{"compound": "CoNiSi2U", "space_group": "P4/nmm", "method": "r2SCAN", "enthalpy of formation [eV/atom]": -0.7}
{"compound": "IRhTe", "space_group": "P3m1", "method": "r2SCAN+D4", "atomic volume [Å3/atom]": 28}